Ru7Rh5 (P3m1) was studied in vdW-DF, where its near-Fermi-level density of states (DOS, window half-width ≈ 0.4 eV) equals 1.071 states/eV per atom. A neutral Br vacancy (site 2 of 2) in MnPbNa2Br6 (R3) (30-atom simulation cell) was studied in PBEsol, where its M_tot per cell equals 14 μ_B and its largest single-site spin moment (m_max) equals 4.442 μ_B. A neutral Ir vacancy (site 3 of 3) in GaIr4La2As3 (P-4m2) (30-atom host supercell, chemical potentials taken from the elemental phases) was studied in vdW-DF2 (remark: doubtful: it includes the strain energy of another functional's geometry), where its formation energy equals -0.2 eV. Ga4Ir5Ru (P4/mmm) was studied in vdW-DF-cx, where its calculated bandgap equals 0.0 eV. Within HSE06, the (11-20) SnGe4Se4Te surface (R3m) (film 8.0 angstroms in thickness) is found to have an electron affinity χ of 3.9 eV. A neutral Ti-on-Bi antisite defect in BiTi7 (I4/mmm) (32-atom simulation cell) was studied in r2SCAN, where its near-Fermi-level density of states (DOS, window half-width ≈ 0.4 eV) equals 1.265 states/eV per atom. The (11-20) surface of Cr2RhN (R3m) (8.0 Å film) was studied in HSE06 (remark: doubtful: it includes the strain energy of another functional's geometry), where its surface energy γ equals 2.4 J m⁻². the (001) CsC2N5 surface (C2/c) (film 15.0 angstroms in thickness) was studied in PBEsol, where its calculated bandgap equals 4.2 eV. the (110) PdNb4Ta5 surface (P4/mmm) (film 9.3 angstroms in thickness) was studied in rev-vdW-DF2 (remark: doubtful: it includes the strain energy of another functional's geometry), where its surface energy γ equals 2.5 J m⁻². Within MACE-MPA-0 (machine-learned potential), a Mn substitutional on Fe in Pd5Fe4 (I4/mmm) (substituted fraction x = 1/12) (remark: doubtful: the result may have an error that comes from the set-up or the analysis) is found to have a substitutional energy of -0.1 eV. A Cd substitutional on Ag in AgAu2 (Fddd) (substituted fraction x = 1/8) was studied in HSE06, where its substitutional energy equals -0.5 eV. A C substitutional on N (next to 6 In) in In3YN4 (Pm-3m) (with 12.5% carbon) was studied in r2SCAN+rVV10, where its near-Fermi-level density of states (DOS, window half-width ≈ 0.4 eV) equals 0.317 states/eV per atom. Within r2SCAN, the (100) TiWSi2 surface (Pmn21) (film 7.9 angstroms in thickness) is found to have a near-Fermi-level density of states (DOS, window half-width ≈ 0.2 eV) of 0.644 states/eV per atom. Ga3PtMg3Ge2 (P-62m) was studied in TPSS, where its formation energy per atom equals -0.4 eV/atom. A neutral Ni vacancy in a sheet of NiTeS (36-atom host supercell, chemical potentials taken from the elemental phases) was studied in r2SCAN+rVV10, where its formation energy equals 1.1 eV. The (10-10) surface of Mg3La3Ir2Au (P-62m) (6.5 Å film) was studied in HISS, where its electron work function equals 2.7 eV. Within rev-vdW-DF2, a two-dimensional (2D) nanosheet of Zr2HfS3Se3 (Cm) (number of layers: 2) (remark: doubtful) is found to have an electron effective mass m* of 0.43 m0. Within LDA, an As substitutional on Ge (6-fold site) in V3TiC2Ge2 (P3m1) (substituted fraction x = 1/8) is found to have a near-Fermi-level density of states (DOS, window half-width ≈ 0.4 eV) of 0.590 states/eV per atom. the (001) CdRb2F4 surface (I4/mmm) (film 13.8 angstroms in thickness) was studied in LDA+SOC, where its calculated bandgap equals 3.6 eV. the (100) Al4CuCo2Ru surface (I4/mmm) (film 5.9 angstroms in thickness) was studied in HSE03, where its near-Fermi-level density of states (DOS, window half-width ≈ 0.2 eV) equals 0.360 states/eV per atom, its spin polarization P close to the Fermi level equals -7.75 % and its largest single-site spin moment (m_max) equals 1.659 μ_B. A N substitutional on O in Ca4OCl6 (P63mc) (substituted fraction x = 1/4) was studied in r2SCAN+D3(BJ), where its substitutional energy equals 6.2 eV. Within HSE06, the (110) surface of ScNiAl4 (P21/m) (7.6 Å film) (remark: doubtful: it includes the strain energy of another functional's geometry) is found to have a surface energy γ of 1.8 J m⁻². Within PBEsol, Zr2Al2Si2C5 (R-3m) is found to have a near-Fermi-level density of states (DOS, window half-width ≈ 0.4 eV) of 0.141 states/eV per atom, a Hill shear modulus of 132.0 GPa, a polycrystalline Young's modulus (Hill) of 324.4 GPa, a C11 of 391.6 GPa, a C12 of 152.6 GPa and a C13 of 107.8 GPa. Within PBEsol, the (311) In2Rh surface (Fm-3m) (film 11.4 angstroms in thickness) (remark: doubtful) is found to have a near-Fermi-level density of states (DOS, window half-width ≈ 0.2 eV) of 0.566 states/eV per atom. Within PBEsol, a (001) film of NaSbS2 (about 11 Å thick, with Ag for the outermost Na) is found to have a mean nearest-neighbour distance of 2.516 Å, a vertical distance between the top and bottom atoms of 8.727 Å and a distance from a substituted site to the nearest host atom in the film of 2.468 Å. Within SCAN+rVV10, Hf5ZrO6 (P-6) is found to have a volume of 12 Å³/atom. A neutral As-on-Cd antisite in Cs2SrCdAs2 (P-4m2) (48-atom cell, from the pure elements) was studied in r2SCAN, where its formation energy equals 1.2 eV. The neutral N interstitial in ZnAu2Ni (P4/mmm) (32-atom simulation cell) was studied in optB86b-vdW, where its near-Fermi-level density of states (DOS, window half-width ≈ 0.4 eV) equals 0.426 states/eV per atom. Within OFR2, a neutral In-on-Mg antisite defect in InMg3 (P63/mmc) (In-rich environment, 24 atoms per supercell) (remark: doubtful: it includes the strain energy of another functional's geometry) is found to have a formation energy of -0.1 eV. Fe2Pt3Ni (P4/mmm) was studied in HSE06, where its near-Fermi-level density of states (DOS, window half-width ≈ 0.2 eV) equals 0.424 states/eV per atom, its spin polarization P close to the Fermi level equals -49.32 % and its largest single-site spin moment (m_max) equals 3.504 μ_B. A neutral Cu vacancy (next to 10 Cu and 2 Zn) in ZnCu7 (Fm-3m) (Cu-rich environment, 32 atoms per supercell) was studied in vdW-DF (remark: doubtful: it includes the strain energy of another functional's geometry), where its formation energy equals 0.6 eV. the (110) RuTa8 surface (I4/mmm) (film 6.9 angstroms in thickness) was studied in BEEF-vdW (remark: doubtful: it includes the strain energy of another functional's geometry), where its surface energy γ equals 2.8 J m⁻².